Simulation summary

Crystal, Space group, Functional, Cell volume per atom [Å³/atom]
Ni-Cu-Al compound Ni2Cu3Al2, "C2/m, No. 12", r2SCAN meta-GGA, 11.7
silver zinc indium oxide AgZn2InO4, "I-42m, No. 121", AM05, 13.8